DFT results

Crystal  Symmetry  Case  Theory  Remark  Result  measured
LiRh3  Imm2, No. 44  +1.6% (100) biaxial strain, out-of-plane dimension fixed  PBE  -  average DOS within approximately ±0.2 eV of the Fermi level 0.942 states/eV per atom; average electron speed at the Fermi level 3.882 10⁵ m/s; average in-plane stress (tensile positive) 6.097 GPa  -
HfReS2Te2  Imm2, No. 44  -1% equibiaxial strain in (001)  PBE  -  cell parameter a 6.823 Å; unit-cell parameter b 8.075 Å; unit-cell edge length c 10.81 Å; crystallographic density D_x 7.629 g cm⁻³; mean nearest-neighbor separation 2.545 Å; min. Hf–1NN distance 2.438 Å  -
InBr3  -  freestanding sheet  PBEsol  -  conduction band minimum below the vacuum level 4.23 eV  -
PdO  F-43m  -  PBEsol  doubtful: a missing or small moment may come from starting with too little spin, or none  relative energy vs. the P42/mmc polymorph 678.6 meV atom⁻¹  -
K2NiF4-type Ca2SiO4  I4/mmm  -  PBE  -  cell parameter a 3.611 Å; unit-cell edge length c 11.72 Å; crystallographic density D_x 3.743 g cm⁻³; mean nearest-neighbor separation 1.959 Å  a = 3.564, c = 11.66 Å (α_HP); Ca2SiO4 (β (larnite), P21/c): density = 3.31 g/cm³ (X-ray density)
corundum-type Ti2O3  R-3c, No. 167  -  LDA  doubtful  average DOS within approximately ±0.2 eV of the Fermi level 0.414 states/eV per atom  -
Ta2TiSi6  C222, No. 21  -  MACE-MPA-0 (machine-learned potential)  -  cell volume per atom 14.3 A^3/atom  -
In2O3  R-3, No. 148  +3.6% shear deformation between [0001] and [11-20]  PBEsol  -  calculated E_g (direct) 1.204 eV  unstrained In2O3 (cubic, Ia-3): band gap = 2.8 eV